Calculated properties

With HISS, we obtain for hexagonal CHf2Si(11-20) surface (P6_3/mmc) (6.5 Å thick film) a computed band gap of 0.0 eV.

Calculations on monoclinic AgLa2OP2 (C2/m) with hybrid DFT (HSE06) yield a computed band gap of 0.6 eV.

Calculations on a (10-10) film of Ga2VZr6 (~13 Å thick, indexed on the ordered crystal's axes, outermost Ga replaced by In) with HISS yield a density of states within about 0.2 eV of the Fermi level of 0.726 states/eV per atom.

With r²SCAN+rVV10, we obtain for rhombohedral Al2Co3Mo3 (R32) a computed band gap of 0.0 eV.